1. KPuP₂S₇ (P2₁/c): r²SCAN effective density of states at the valence band edge at 300 K 7e+20 cm⁻³, splitting between the top valence band and the next same-spin band 0.00 eV, separation of the valence-band edges of the two spin channels 1.05 eV
2. Mg2Ni5P3 (Cmc21): r²SCAN formation energy from the elements -0.53 eV per atom
3. La-Ru compound La₃Ru₂ (R3̄c): r²SCAN elastic tensor component C11 56.9 GPa, elastic tensor component C12 38.1 GPa, elastic tensor component C13 32.8 GPa, elastic tensor component C33 55.9 GPa, elastic tensor component C44 20.1 GPa, elastic tensor component C14 -1.0 GPa
4. niobium vanadium boride NbVB₄ (P6/mmm): r²SCAN unsigned quadrupole coupling constant (QCC) of V 1.75 MHz, highest NQR transition frequency for V 0.375 MHz, EFG V_zz (B) 0.20 ×10²¹ V/m², B-site field-gradient asymmetry parameter 0.00, unsigned quadrupole coupling constant (QCC) of B 0.198 MHz, highest NQR transition frequency for B 0.099 MHz
5. Y5Sc4 (Fmmm): r²SCAN spontaneous magnetization 0.081 T, degree of spin polarisation at the Fermi energy 34 %
6. Ni-Cu-Zn compound NiCu₄Zn₃ (C2/m): r²SCAN volume-specific absorption cross-section σ_abs/V of a small sphere in H₂O (400–700 nm) 19 μm²/μm³, volume-specific absorption cross-section σ_abs/V of a small sphere in H₂O (700–1350 nm) 3.3 μm²/μm³
7. Ti₄PTe₅ (C2/m): r²SCAN Ti 3d PDOS at E_F (states/eV/Ti atom) 0.78, P 3p PDOS at E_F (states/eV/P atom) 0.026, Te 5s PDOS at E_F (states/eV/Te atom) 0.005, Te 5p PDOS at E_F (states/eV/Te atom) 0.21
8. K3AgMn2Cl9 (P-3m1): r2SCAN+U+rVV10 net spin moment 0.60 μ_B/atom
9. thallium lead tantalum oxide Tl₂PbTa₂O₇ (I4/mmm): r2SCAN shifted to the HSE06 gap long-wavelength index of refraction 2.36, high-frequency dielectric constant 5.56, 589 nm refractive index 2.46, zero-frequency electronic birefringence Δn(0) 0.002, Δn(589 nm) 0.017, V_d 18
10. Ca₃Cm₂Sb₃O₁₄ (P1̄): r²SCAN electronic DOS at the Fermi energy 0.049 per eV per atom
11. KGe₃TaO₉ (P6̄c2): r2SCAN shifted to the HSE06 gap long-wavelength index of refraction 1.71, high-frequency dielectric constant 2.91, 589 nm refractive index 1.73, zero-frequency electronic birefringence Δn(0) 0.030, Δn(589 nm) 0.034, V_d 42
12. Hf-Co-Pd-Zn compound HfCoPdZn (F4̄3m): r²SCAN (remark: metallic, and in good metals electrons carry most of the heat) B/G 2.72, speed of longitudinal sound waves 4.54 km s⁻¹, shear wave velocity 2.26 km s⁻¹, mean sound velocity v_m 2.53 km s⁻¹, Debye temperature θ_D 306 K, lower limit of lattice thermal conductivity 0.83 W m⁻¹ K⁻¹
13. MoPt₂GeSi₂ (Pmc2₁): r²SCAN mean atoms-in-molecules (AIM) basin volume for Mo 14.8 Å^3, mean atoms-in-molecules (AIM) basin volume for Pt 19.6 Å^3, mean atoms-in-molecules (AIM) basin volume for Ge 13.7 Å^3, mean atoms-in-molecules (AIM) basin volume for Si 11.6 Å^3
14. Ir2Ga (C2/m): r²SCAN elastic tensor component C44 133 GPa, elastic tensor component C55 85.6 GPa, elastic tensor component C66 118 GPa, elastic tensor component C15 -7.0 GPa, elastic tensor component C25 -18.7 GPa, elastic tensor component C35 14.8 GPa
15. Ti2VIr3 (Pmmm): r²SCAN Ti magnetic moment -0.09 Bohr magnetons, V magnetic moment 0.88 Bohr magnetons
16. cesium sodium cadmium fluoride CsNa₂Cd₂F₇ (I4/mmm): r²SCAN convex hull distance ΔE_hull 21 meV/atom, cohesive energy of the solid 3.65 eV per atom, ρ_calc 4.71 g/cm³
17. lanthanum copper zinc arsenide LaCuZnAs₂ (P3m1): r²SCAN elastic tensor component C11 153 GPa, elastic tensor component C12 40.5 GPa, elastic tensor component C13 46.1 GPa, elastic tensor component C33 148 GPa, elastic tensor component C44 3.7 GPa, elastic tensor component C14 6.6 GPa
18. scandium vanadium silicide ScV₅Si₅ (C2/m): r²SCAN mean atoms-in-molecules (AIM) basin volume for Sc 9.9 Å^3, mean atoms-in-molecules (AIM) basin volume for V 10.7 Å^3, mean atoms-in-molecules (AIM) basin volume for Si 17.3 Å^3
19. Fe-Co-Ni compound Fe₃CoNi₂ (Cmmm): r²SCAN Drude plasma frequency 6.33 eV, RMS Fermi velocity 5.02 ×10⁵ m/s, product of resistivity and mean free path 9.17 ×10⁻¹⁶ Ω m², smallest principal plasma frequency 6.24 eV, maximum plasma frequency 6.48 eV, product of resistivity and electron mean free path along the most favourable axis 8.34 ×10⁻¹⁶ Ω m²
20. cerium rhodium silicide Ce₂RhSi₃ (P6/mmm): r²SCAN Rh magnetic moment -0.05 Bohr magnetons
21. Hf2MnCo2 (Immm): r²SCAN unsigned on-site spin magnetic moment (Mn, w/ SOC) 3.30 Bohr magnetons, unsigned on-site spin magnetic moment (Co, w/ SOC) 0.88 Bohr magnetons
22. Pd-Pt-Ag compound Pd₄Pt₄Ag (I4/mmm): r²SCAN average QTAIM charge of Pd 0.07 e, average QTAIM charge of Pt -0.13 e, average QTAIM charge of Ag 0.22 e
23. Y3Mg3Cu2Ag (P-62m): r²SCAN nearest-neighbour bond length d(Mg–Ag) 2.76 Å, nearest-neighbour bond length d(Mg–Cu) 2.87 Å, nearest-neighbour bond length d(Y–Cu) 3.04 Å
24. nickel gallium telluride Ni₅GaTe₂ (I4/mmm): r2SCAN+rVV10 reflectance at 450 nm 59 %, reflectance at 550 nm 63 %, reflectance at 633 nm 62 %, reflectance at 650 nm 62 %
25. Au3Zn4Ga (P4/mmm): r²SCAN electronic DOS at the Fermi energy 0.26 per eV per atom
26. Ag2InAlSe4 (I-4): r2SCAN+rVV10 selenium 4p occupation number per atom 4.7, centre of gravity of the occupied Se 4p states with respect to the top of the valence band -2.79 eV
27. C₁₄H₁₇N₃O₄ (P1̄): r2SCAN+rVV10 nearest-neighbour bond length d(H–N) 1.02 Å, nearest-neighbour bond length d(H–O) 1.04 Å, nearest-neighbour bond length d(C–H) 1.08 Å, nearest-neighbour bond length d(C–O) 1.23 Å, nearest-neighbour bond length d(C–N) 1.33 Å, first-neighbor distance r(C–C) 1.38 Å
28. radium strontium neptunium oxide Ra₂SrNpO₆ (P2₁/c): r2SCAN+U average QTAIM charge of Ra 1.63 e, average QTAIM charge of Sr 1.60 e, average QTAIM charge of Np 2.77 e, average QTAIM charge of O -1.27 e
29. Cs3Nd2ErSe6 (C2/m): r2SCAN+rVV10 a-axis hole mass m_h,a 0.58 m_e, hole effective mass along [010] 0.59 m_e, effective hole mass along the ab-plane normal 3.8 m_e
30. SrHf(AsO4)2 (P-3): r2SCAN shifted to the HSE06 gap E_onset (direct absorption, α = 1/μm) 6.40 eV, computed offset of the absorption onset above the band gap 0.57 eV, E_onset (direct absorption, α = 10/μm) 6.90 eV, α_dir(589 nm) 0.00 per μm, ideal solar conversion efficiency of a 0.5 micron thick PV cell without phonon-assisted absorption 0.0 %
31. C₁₆H₁₈N₄Na₂O₁₂V₂ (P1̄): r2SCAN+rVV10 elastic tensor component C44 8.5 GPa, elastic tensor component C55 7.1 GPa, elastic tensor component C66 17.1 GPa, elastic tensor component C14 1.3 GPa, elastic tensor component C15 0.1 GPa, elastic tensor component C16 1.1 GPa
32. LaIr2Sn2 (P4/nmm): r²SCAN Drude plasma frequency 3.71 eV, RMS Fermi velocity 4.74 ×10⁵ m/s, product of resistivity and mean free path 17.9 ×10⁻¹⁶ Ω m², smallest principal plasma frequency 2.19 eV, maximum plasma frequency 4.28 eV, product of resistivity and electron mean free path along the most favourable axis 13.7 ×10⁻¹⁶ Ω m²